Simulation summary

When the band of the Si-O stretch of OH bonded to Si (mixed with the bend of OH bonded to Si; the lower in wavenumber of 2 such; one mode per cell) at the reacting site after the step O-H* + Ru(EtCp)(dmpd) → O-Ru(dmpd)* + EtCpH (dmpd = 2,4-dimethylpentadienyl) on Q³ α-cristobalite SiO2(101) surface (4.9 SiOH nm⁻²) (1.6 nm² per periodic cell) is calculated with PBEsol (remark: such values missed their lab check in r2SCAN+rVV10; the product may have lower forms), the harmonic wavenumber is 892 cm-1.
When Ca on Al's site next to Si on Al's site in alpha-Al2O3 [R-3c] (charge -1, spin 1/2, about C1 symmetry, nucleus: O with 1 Si at 1.72 Å and 3 Al at 1.90 to 2.06 Å, 1.72 Å from the atom with the most spin) is calculated with HSE06 (remark: this charge is never the stable one), the principal ¹⁷O hyperfine value (smallest in size) is -68.5 MHz, the principal ¹⁷O hyperfine value (middle in size) is -69.0 MHz, the principal ¹⁷O hyperfine value (largest in size) is -88.0 MHz and the core-polarization part of the isotropic ¹⁷O hyperfine coupling is 3.49 MHz.
When gaseous WCl5(NMe3) (name: pentachloro(trimethylamine)tungsten) is calculated with binary-encounter-Bethe (BEB) theory on Hartree-Fock orbitals with an ωB97M-V threshold (remark: not checked against measurements; its ionization threshold is unsure), the total electron-impact ionization cross section at 10 eV is 0.143 Å², the total electron-impact ionization cross section at 12 eV is 0.407 Å², the total electron-impact ionization cross section at 15 eV is 2.84 Å², the total electron-impact ionization cross section at 20 eV is 9.43 Å², the total electron-impact ionization cross section at 30 eV is 19.0 Å² and the total electron-impact ionization cross section at 50 eV is 27.1 Å².
When the reaction BH2OCH(CH2N(CH3)2)(CH3)* → dmap* + BH2* on Ni(111) (dmap: 1-dimethylamino-2-propoxide) is calculated with harmonic transition-state theory on rev-vdW-DF2 (remark: this method missed its lab check on barriers; a lower, chelated state may have been missed), the log10 of the forward rate constant in s⁻¹ (200 °C) is 1.3, the log10 of the forward rate constant in s⁻¹ (300 °C) is 3.4 and the log10 of the forward rate constant in s⁻¹ (400 °C) is 4.8.
When (Si_Hf, V_O) defect pair at the 180° domain wall parallel to (100) in the polar orthorhombic Pca2₁ phase of Hf0.5Zr0.5O2 (tetragonal pattern of opposite sign on the two sides, aligned polar layers, cation types alternating layer by layer along c, two-site defect carrying charge 0 at (0, 0, 0) and (0.25, -0.25, 0.25) in the high-symmetry nonpolar cell, 3-coordinate O position, 1 defect per 51 Å² of DW) is calculated with r²SCAN+rVV10 (remark: not checked against measurements; the defect partly reverses its neighbours), the size of its energy difference between the two domains is 0.032 eV.
When the aqueous cleavage of the Si-O bond of SiH(OSiH3)2-OSiH3 (a cluster model of hydrogen silsesquioxane) by HF2⁻ (3 further explicit waters, etchant at 1 mol/L, associative path) is calculated with ωB97M-V/C-PCM//B3LYP-D4 (remark: this method missed its lab check; no saddle was found, so a constrained structure stands in for it), the Gibbs energy of the first transition state relative to the separated reactants (Si-F forms, 25 °C) is 45.7 kJ/mol.
When an O atom (of a hydroxyl; neighbours Zn at 2.05 Å (which has 4 O), Zn at 2.08 Å (4 O), In at 2.48 Å (5 O); H at 0.968 Å; 0.97 Å from the defect) at an O vacancy holding two H (charge +2; as one H on metal and a hydroxyl; the missing O was bonded to 1 In, 1 Ga and 2 Zn; nearest metals Ga at 1.9 Å, Zn at 2.0 Å, In at 2.6 Å, Ga at 3.3 Å and Zn at 3.5 Å) in amorphous InGaZnO_x (In/Ga/Zn molar ratio 1/1/4) is calculated with LAK ΔSCF on r²SCAN geometries (remark: a learned potential made the glass; the structure isn't a minimum in HSE06; without the cell's charged background, about 0.2 eV higher per unit of positive charge), the core-level O 1s binding-energy shift (relative to its element's mean in the defect-free film) is 2.07 eV.
We ran HSE06 on S on O's site in MgO [Fm-3m] (charge +1, spin 1/2, about D2h symmetry, nucleus: Mg with 5 O at 1.94 to 2.14 Å and 1 S at 2.32 Å, 2.32 Å from the atom with the most spin, mean of 4 alike) (remark: the isotropic part lacks core polarization) and found that its isotropic ²⁵Mg hyperfine coupling a is 1.94 MHz and its axial ²⁵Mg hyperfine coupling b (A∥ = a + 2b) is -0.59 MHz.
When a surface Hf atom (bonded to 4 O and 2 F, and to C of the adsorbate; 1.1 Å below the adsorbate-free surface's top heavy atom) beside intact adsorbed SiMe3(NHSiMe3) on F-terminated monoclinic HfO2(001) (7.6 bridging F/nm²) (θ = 0.95 nm⁻²) is calculated with r²SCAN+rVV10 (remark: one of several forms of this termination; the surface is metastable, as it has a lower form), the shortest bond length Hf-O is 1.93 Å, the longest bond length Hf-O is 2.21 Å, the shortest bond length Hf-F is 2.10 Å, the longest bond length Hf-F is 2.15 Å and the bond length Hf-C (to the adsorbate) is 2.85 Å.
When the reaction Hf(dmae)2* + 2 F* → Hf vacancy + HfF2(dmae)2(g) (dmae = 2-dimethylaminoethoxide) at a top Hf atom (originally bonded to 6 F) on HfF4(100) (1.52 nm² cell) is calculated with ωB97M-V//r²SCAN+rVV10 (remark: not checked against measurements; a state may be metastable), the desorption energy of the etch product is 4.44 eV.
When an oxygen–fluorine defect pair (O(N)–F(i)) in gallium(III) nitride (GaN) (charge 0, Cs symmetry, local vibrational mode: the 4th highest of 5, in a phonon gap) is calculated with r2SCAN (remark: its lab check passed, but had no case like this), the harmonic wavenumber is 433 cm-1 and the harmonic wavenumber (¹⁸O in place of ¹⁶O at the defect's O) is 413 cm-1.
We ran rev-vdW-DF2//r²SCAN+rVV10 on the removal of one surface atom as AuF4(g) on initially bare Au(100), after adsorbing 17.8 F per nm² (1.34 nm² cell) (remark: not checked against measurements; a rebuilt layer, which a real surface needn't reach; an upper bound) and found that its removal energy (at the easiest site found, with any ligands taken from the surface) is 1.65 eV.
When a near-interface oxygen interstitial in a-SiO2/ML-MoS2 (7.8 Å into the amorphous SiO2 from interface 2, bonded to 1 O + 1 Si at charge 0, bonded to 2 Si at charge -2, Fermi level at the VBM of monolayer MoS2, against O2 molecules) is calculated with r²SCAN+rVV10 (remark: one site in one model; not checked against measurements), the formation energy (charge 0) is 1.25 eV, the formation energy (charge -1) is 1.97 eV and the formation energy (charge -2) is 2.65 eV.
We ran HSE06-D3(BJ) on r²SCAN+rVV10 geometries on one H2 molecule on freestanding 1H-MoS2 monolayer with a Mo-centred vacancy complex that removes all six bonded S (remark: r2SCAN+rVV10 missed its lab check on the few such cases measured; the molecule can also react with the sheet) and found that its adsorption energy (in its physisorption well, negative if bound) is -0.091 eV.
We ran LAK ΔSCF on r²SCAN geometries on an In atom (with a share of the trapped electrons; neighbours O at 2.12, 2.15 and 2.21 Å; nearest metal In at 2.99 Å; 1.71 Å from the defect) at an O vacancy with one H 4.0 Å away (charge -1; as H on metal; the missing O was bonded to 4 In; the metals nearest to the vacant site are In at 1.7 Å, In at 1.9 Å, In at 2.0 Å, Zn at 3.7 Å and Ga at 3.8 Å) in amorphous InGaZnO_x (In/Ga/Zn molar ratio 4/1/1) (remark: not checked against measurements; a learned potential made the glass; metals trap two of the electrons, and in HSE06 such forms are almost never as stable as charge +1; without the cell's charged background, about 0.2 eV higher per unit of positive charge) and found that its core-level In 3d binding-energy shift (relative to its element's mean in the defect-free film) is -0.19 eV.
When monoclinic Hf0.5Zr0.5O2 (P21/c) alloyed with Y and Mo at 12.5% and 6.25% of the metal sites, respectively (fully relaxed Hf13Zr13Y4Mo2O64 supercell, one special quasi-random structure) is calculated with PBEsol (remark: not checked against measurements), the mean optical permittivity is 5.33.
We ran LDA on r²SCAN+rVV10 geometries on a shorted MIM capacitor with a wurtzite Al0.67Sc0.33N(0001) dielectric and W(110) electrodes (8 cation planes thick, ordered alloy with zigzag chains of the rarer cation, bcc W strained to fit the film, abrupt single-domain model, polarized from bottom to top, with one N moved from the film's outermost layer into the electrode at the top interface, one per 83 Å², neutral cell) (remark: not checked against measurements) and found that its energy to move that N into the electrode is 1.83 eV.
When an O atom (bonded to 1 In and 2 Ga; 2.77 Å from the defect) at interstitial H (charge -1; as H on metal; nearest metals Ga at 1.5 Å, Ga at 2.6 Å, Ga at 2.6 Å, In at 2.9 Å and Zn at 3.2 Å) in amorphous In-Ga-Zn oxide (In:Ga:Zn = 1:4:1) is calculated with r2SCAN (remark: such values missed their lab check; a learned potential made the glass; usually not the lowest form at this charge; includes a lasting rearrangement of the glass), the quadrupole coupling C_Q of ¹⁷O is 3.54 MHz and the field-gradient asymmetry η is 0.43.
We ran G0W0@ωB97X-D3(BJ)//ωB97X-D3(BJ) on gaseous AcOMe (name: methyl acetate) and found that its binding energy of occupied level 1 (counted from the highest, with levels of like energy grouped) is 10.8 eV, its binding energy of occupied level 2 (counted from the highest, with levels of like energy grouped) is 11.5 eV, its binding energy of occupied level 3 (counted from the highest, with levels of like energy grouped) is 13.2 eV, its binding energy of occupied level 4 (counted from the highest, with levels of like energy grouped) is 13.5 eV, its binding energy of occupied level 5 (counted from the highest, with levels of like energy grouped) is 14.4 eV and its binding energy of occupied level 6 (counted from the highest, with levels of like energy grouped) is 15.0 eV.
When the reaction of [TaO(OH)4(H2O)]⁻ with C9H7NO in water to give [TaO(C9H6NO)(OH)3]⁻ and 2 H2O (ligand, in any protonation state: 8-hydroxyquinolinate) is calculated with ωB97M-V/C-PCM//B3LYP-D4 with no outer waters (remark: not checked against measurements, and ωB97M-V/SMD's mean absolute error on binding constants is 9.3 log units), the log10 of the equilibrium constant at 25 °C is 8.1.
When a silicon dopant on an yttrium site (Si(Y)) in C-type yttria (charge +2, spin 1/2, on the Y site with 6 O at a mean 2.28 Å, about C1 symmetry, nucleus: O with 3 Y at 2.23 to 2.34 Å, with the most spin) is calculated with r²SCAN on HSE06 geometries, the quadrupole coupling eQVzz/h of ¹⁷O is -12.8 MHz and the net spin on the atom (in its Voronoi cell) is 0.736 electrons.
When an O atom (bonded to 4 In; 3.42 Å from the defect) at interstitial H (charge +1; as a hydroxyl; nearest metals In at 2.4 Å, In at 2.7 Å, In at 2.8 Å, In at 2.9 Å and In at 3.7 Å) in In2O3 (amorphous) is calculated with HSE06 on r²SCAN geometries (remark: such values missed their lab check; a learned potential made the glass; the sign means little, as η is near 1), the quadrupole coupling C_Q of ¹⁷O is 3.33 MHz.
When an O atom (bonded to 2 In and 2 Zn; to 2 In and 3 Zn without the defect; 2.81 Å from the defect) at an O vacancy holding two H (charge 0; as two H on metals; the missing O was bonded to 1 In and 2 Zn; nearest metals Zn at 1.9 Å, In at 2.1 Å, Zn at 2.1 Å, Zn at 2.8 Å and Zn at 3.0 Å) in amorphous In-Ga-Zn oxide (In:Ga:Zn = 5:1:6) is calculated with LAK on r²SCAN geometries (remark: such values missed their lab check; a learned potential made the glass; includes a lasting rearrangement of the glass), the quadrupole coupling C_Q of ¹⁷O is 2.30 MHz.
When the substitutional Si-Cl pair (both on Mo sites) in cubic molybdenum (Mo) [Im-3m, No. 229] (108-site supercell, r = 4.79 Å, lattice-site spacing 4.46 Å, no neighbours of the host in common) is calculated with r2SCAN, the shortest Cl-Mo distance is 2.50 Å and the displacement of Cl off the lattice site is 0.42 Å.
When the reaction Si-H* + SiH(NMe2)3 → Si-NMe2* + SiH2(NMe2)2 (ligand's swap with surface hydrogen) on Si(100)-2×1 fully terminated by H–Si–Si–H dimers (A_cell = 1.18 nm²) is calculated with r²SCAN+rVV10 (remark: not checked against measurements), the adsorption energy before reaction (negative if bound) is -0.57 eV, the reaction energy (from the separated reactants to the separated products) is 0.14 eV, the reaction energy (from the separated reactants to the adsorbed products, before desorption) is -0.21 eV and the desorption energy of the gaseous product is 0.36 eV.
When Mn on Ge's site at the perfect screw dislocation in Ge [Fd-3m] (Burgers vector 1/2⟨110⟩, line along ⟨110⟩, core structure: glide set, reconstructed with a double period, one defect per 16.1 Å of line) is calculated with r2SCAN (remark: this method missed its lab check in Si), the binding energy to the dislocation (positive if they attract, charge 0) is 1.02 eV and the binding energy to the dislocation (positive if they attract, charge -1) is 1.02 eV.
When orthorhombic Ge2Pt3 [Cmcm, No. 63] is calculated with PBEsol (remark: not checked against measurements; the lattice has imaginary phonons at 295 K in one or more functionals), the Fermi surface area summed over both spins is 23.6 Å⁻², the mean Fermi velocity is 7.09 ×10⁵ m/s and the density of states at the Fermi level is 0.369 states/(eV atom).
We ran HSE06 on r²SCAN+rVV10 geometries on N-substituted m-phase Hf0.5Zr0.5O2 (P21/c) with an anion-site N fraction of 3.12% and a compensating O-vacancy fraction of 1.56% (epitaxially strained to the (111) plane of the polar phase at -2% biaxial strain, in its own lowest-energy orientation, single Hf16Zr16O61N2 SQS) (remark: not checked against measurements; the monoclinic phase is strongly distorted) and found that its calculated band gap (counting any defect levels) is 4.83 eV.
When a Ga atom (neighbours O at 1.82, 1.84 and 1.90 Å; H at 1.57 Å; nearest metal In at 3.04 Å; 1.57 Å from the defect) at an O vacancy holding one H (charge +1; as H on metal; the missing O was bonded to 2 In and 2 Ga; nearest metals In at 1.9 Å, Ga at 2.0 Å, In at 2.1 Å, Ga at 2.9 Å and Ga at 3.6 Å) in amorphous indium gallium oxide with an atomic In:Ga ratio of 2:1 is calculated with HSE06 on r²SCAN geometries (remark: such values missed their lab check; a learned potential made the glass; includes a lasting rearrangement of the glass), the quadrupole coupling C_Q of ⁷¹Ga is 19.3 MHz and the field-gradient asymmetry η is 0.32.
We ran LAK on r²SCAN geometries on an O atom (bonded to 2 Ga and 1 Zn; 3.93 Å from the defect) at an O vacancy (charge 0; the missing O was bonded to 3 Ga; nearest metals Ga at 1.6 Å, Ga at 1.6 Å, Ga at 2.9 Å, Zn at 3.7 Å and Ga at 3.7 Å) in amorphous gallium zinc oxide with an atomic Ga:Zn ratio of 5:1 (remark: such values missed their lab check; a learned potential made the glass) and found that its quadrupole coupling C_Q of ¹⁷O is 5.20 MHz.
When gaseous Mo(NtBu)2H2 (name: bis(tert-butylimido)dihydridomolybdenum) is calculated with binary-encounter-Bethe (BEB) theory on Hartree-Fock orbitals with an ωB97M-V threshold (remark: not checked against measurements), the total electron-impact ionization cross section at 10 eV is 0.165 Å².
When a surface Ga atom (bonded to 3 O, and to N of the adsorbate; 1.2 Å below the adsorbate-free surface's top heavy atom) beside intact adsorbed Ga(NMe2)3 on amorphous InGaZnO4 with 6.9 OH groups/nm² (θ = 0.86 nm⁻²) is calculated with r²SCAN on r²SCAN+rVV10 geometries (remark: one small patch, and a learned potential made the glass; the surface is metastable, as it has a lower form; a bond of the surface opens), the Bader charge of Ga (ground state) is 1.85 e and the Bader charge of Ga (with the core hole, counting its charge) is 2.22 e.